According to r2SCAN meta-GGA, RhFe<sub>8</sub>Nb<sub>3</sub> [No. 156] has a mean Bader basin volume (Nb) of 14.4 Å³, a mean Bader basin volume (Fe) of 12.4 Å³ and a mean Bader basin volume (Rh) of 17.7 Å³.
According to r2SCAN meta-GGA, Y3Ni2Sn4 [C2/m] has a mean Bader basin volume (Y) of 17.1 Å³, a mean Bader basin volume (Ni) of 19.6 Å³ and a mean Bader basin volume (Sn) of 30.0 Å³.
According to r²SCAN+rVV10, K<sub>2</sub>PtSe<sub>2</sub>O<sub>6</sub> [No. 12] has a mean Bader basin volume (K) of 20.7 Å³, a mean Bader basin volume (Pt) of 22.1 Å³, a mean Bader basin volume (Se) of 16.7 Å³ and a mean Bader basin volume (O) of 15.4 Å³.
According to r2SCAN meta-GGA, Na4(SeO4)2·3H2O [Fdd2] has a mean Bader basin volume (Na) of 8.7 Å³, a mean Bader basin volume (H) of 1.9 Å³, a mean Bader basin volume (Se) of 8.2 Å³ and a mean Bader basin volume (O) of 17.5 Å³.
According to r2SCAN meta-GGA, Sn<sub>2</sub>Pd<sub>4</sub>Mg<sub>3</sub> [No. 164] has a mean Bader basin volume (Mg) of 6.0 Å³, a mean Bader basin volume (Pd) of 23.3 Å³ and a mean Bader basin volume (Sn) of 21.4 Å³.
According to r2SCAN meta-GGA, CuZrMg [No. 107] has a mean Bader basin volume (Mg) of 7.3 Å³, a mean Bader basin volume (Zr) of 24.4 Å³ and a mean Bader basin volume (Cu) of 23.9 Å³.
At the r²SCAN+rVV10 level, CrSc<sub>2</sub>Cs<sub>3</sub>Te<sub>6</sub> [No. 12] shows a mean Bader basin volume (Cs) of 37.9 Å³, a mean Bader basin volume (Sc) of 12.1 Å³, a mean Bader basin volume (Cr) of 13.0 Å³ and a mean Bader basin volume (Te) of 43.7 Å³.
According to r2SCAN meta-GGA, Rh<sub>7</sub>Er<sub>4</sub>Sb<sub>6</sub> [No. 229] has a mean Bader basin volume (Er) of 15.1 Å³, a mean Bader basin volume (Rh) of 19.3 Å³ and a mean Bader basin volume (Sb) of 22.2 Å³.
At the r2SCAN meta-GGA level, Au<sub>3</sub>Sr<sub>4</sub>Ge [No. 25] shows a mean Bader basin volume (Sr) of 21.2 Å³, a mean Bader basin volume (Au) of 37.9 Å³ and a mean Bader basin volume (Ge) of 37.3 Å³.
According to r2SCAN meta-GGA, AuLaSrSi<sub>3</sub> [No. 69] has a mean Bader basin volume (Sr) of 18.7 Å³, a mean Bader basin volume (La) of 23.2 Å³, a mean Bader basin volume (Au) of 28.3 Å³ and a mean Bader basin volume (Si) of 22.6 Å³.
At the r2SCAN meta-GGA level, ZnSbF<sub>6</sub> [No. 148] shows a mean Bader basin volume (Zn) of 8.6 Å³, a mean Bader basin volume (Sb) of 11.4 Å³ and a mean Bader basin volume (F) of 15.6 Å³.
At the r2SCAN meta-GGA level, BiHf<sub>7</sub> [No. 139] shows a mean Bader basin volume (Hf) of 21.4 Å³ and a mean Bader basin volume (Bi) of 31.3 Å³.